Calculated properties

## Li3BO3 (P21/c)
G0W0@r²SCAN results
calculated lowest direct QP bandgap (G0W0, before subtracting the exciton binding energy): 9.08 eV